{"formula": "MgGeTe2", "sg": "#166", "xc": "r2SCAN+rVV10", "remark": "without LO-TO splitting", "maximum zone-center phonon frequency (no LO-TO splitting) [1/cm]": 215}
{"formula": "Cu2AgAu7AlO2", "sg": "#160", "xc": "r2SCAN+rVV10", "magnetic moment per atom [Bohr magnetons per atom]": 0.00}
{"formula": "PbLa2Se4", "sg": "#122", "xc": "r2SCAN+rVV10", "minimum optical vibrational frequency [1/cm]": 31, "ω_max(Γ) with LO–TO splitting [1/cm]": 203}
{"formula": "arsenolite (As4O6)", "sg": "#227", "xc": "r2SCAN+D4", "magnetic moment per atom [Bohr magnetons per atom]": 0.00}